Calculated properties

Calculations on a free-standing (100) film of 7 cation layers cut from rock salt (Fm-3m) MgO (3×3 cell, bare, doped with 1 Zn for Mg per 79 Å² cell, dopants in the outermost cation layer) with PBEsol on r2SCAN+rVV10 geometries (remark: not checked against measurements) yield a solution energy (taking up wurtzite ZnO and giving off rock-salt MgO) of 0.018 eV per Zn and an E_vac offset change vs. undoped film (dopant-side face − far face) of 0.08 eV.